Calculated properties

compound & symmetry & system & functional & remark & result \\
\hline
fluorinated bixbyite In$_2$O$_3$(111) with a bridging fluorine density of 3.4 × 10¹⁴ cm⁻² & - & surface In atom (bonded to 4 O and F, and to Cl of the adsorbate; 1.2 Å below the adsorbate-free surface's top heavy atom) beside reacted SiMe3Cl (split into C3H9FSi (with F from the slab, with no bond to the surface) and Cl (on In)), at a coverage of 0.56/nm² & r2SCAN on r2SCAN+rVV10 geometries & other products may be lower & net Bader charge of the indium atom in the ground state 1.93 e; Q$_{Bader}$ of In (final state, incl. core-hole charge) 2.34 e \\
hexagonal TaN (tantalum nitride) & No. 187 & indium diffusing interstitially & r2SCAN & - & net Bader charge of the In atom in the transition state 0.28 e; local magnetic moment on In in the transition state 0.04 Bohr magnetons; relaxation volume at the saddle point 28.7 Å^3; shortest In-N interatomic distance at the saddle point 1.98 angstrom; shortest In-Ta interatomic distance at the saddle point 2.40 angstrom \\
bare InP(110) & - & surface In atom (bonded to 3 P, and to S of the adsorbate; 0.5 Å below the adsorbate-free surface's top heavy atom) beside intact adsorbed H2S, coverage 0.68 per nm² & r2SCAN on r2SCAN+rVV10 geometries & - & net Bader charge of the indium atom in the ground state 0.92 e; Q$_{Bader}$ of In (final state, incl. core-hole charge) 1.07 e \\
cubic Cu (copper) & No. 225 & cleavage fracture on a (100) plane decorated with In_Cu substitutional defects, In coverage 3.92 atoms nm⁻² or 1 per 4 primitive 1×1 cells of the plane, no net cell charge, cut through a 1.79 Å interlayer gap, In embedded in the bulk before separation & r2SCAN & - & In Bader charge 0.42 e; minimum In-Cu distance 2.527 angstrom; dilation normal to the plane of the sheet 0.33 angstrom \\
hexagonal VN (vanadium nitride) & No. 187 & vacancy-mediated migration of indium, on the V sublattice, in a pair with one V vacancy & r2SCAN & a structure wasn't relaxed in its final electronic state & QTAIM charge of In in the ground-state configuration 1.54 e; magnetic moment of In in the lowest-energy state 0.01 Bohr magnetons; defect-induced volume change upon relaxation, lowest-energy state 6.4 Å^3; shortest In-N distance in the lowest-energy state 2.14 angstrom; shortest In-V distance in the lowest-energy state 2.66 angstrom \\